| formula | space group | functional | result |
|---|---|---|---|
| EuZn2As2 | P-3m1 | r2SCAN+U | divalent-to-trivalent valence transition energy 1.50 eV per ion; (V_divalent − V_trivalent)/V_divalent 4.9 % |
| Ti3Co3BP2 | P-62m, #189 | r2SCAN | highest magnetic moment on any atom 1.00 Bohr magnetons; Js 0.00 T; magnitude of the spin polarization at the Fermi level 0.0 %; energy gain of the FM state over the most stable alternative spin configuration -54 meV per magnetic atom |
| BaCaRe2N4 | P4/mmm, #123 | r2SCAN | density 8.71 g/cm^3; E_coh 5.37 eV atom⁻¹; DOS(EF) 0.34 per eV per atom |
| K2LiDyCl6 | R3, #146 | r2SCAN+rVV10 | cell volume per atom 28.1 Å^3/atom |